DFT results

compound & system & method & remark & result \\
\hline
organosilicate glass (SiCOH) with CH2 as a quarter of its bridges (modelled as Si32C16O48H32) & reaction Si-C + HBr → Si-Br + H-C of one molecule with one Si-C bond, at one 1.87 Å bond picked for a low transition state, with the attacked Si bonded to 2 O and 2 C, and the leaving C to 2 H and 2 Si at angles of 109°, 110° and 111° to the bond, in the product & r²SCAN+rVV10 & the glass is a bond-switching model & Si···C separation of the attacked centre and the leaving atom 4.05 Å; internuclear distance r between the attacked silicon and the bromine of the attacking molecule 2.25 Å; distance between the Br of the molecule and the transferred H 2.64 Å; distance between the leaving C and the transferred H 1.09 Å \\
hydrogenated amorphous silicon carbonitride (SiCN:H) with 21% H (modelled as Si46N32C26H28) & reaction Si-C + HCl → Si-Cl + H-C of one molecule with one Si-C bond, at one 1.96 Å bond picked for a low transition state and as typical, with the attacked Si bonded to 2 N and 2 C, and the leaving C to 1 H and 3 Si at angles of 106°, 114° and 120° to the bond, with the molecule beside it, before it reacts & r²SCAN+rVV10 & the glass is a bond-switching model & Si···C separation of the attacked centre and the leaving atom 1.96 Å; internuclear distance r between the attacked silicon and the chlorine of the attacking molecule 4.27 Å; distance between the Cl of the molecule and the transferred H 1.33 Å; distance between the leaving C and the transferred H 3.15 Å \\